RPBE on rescaled r²SCAN geometries predicts that cleavage fracture along a (100) sheet of F_i defects in copper (No. 225) (F coverage 3.92 atoms nm⁻² or 1 per 4 primitive 1×1 cells, no net cell charge, cleavage through a 1.79 Å interlayer gap) (remark: not checked against measurements) has a change in the relaxed work of separation per F atom (its segregation energy from the crystal to the new surface, negative if it embrittles) of -3.07 eV, a relative change in the relaxed work of separation (from the pure crystal's) of -73.1 % and a relaxed work of separation (both faces together) of 0.668 J/m².